First-principles data

At the PBE+D3 level, CuSn2ZnO4 (P4mm) (P = 2 GPa) shows a density of states N(E) averaged over approximately E_F ± 0.2 eV of 0.212 states/eV per atom.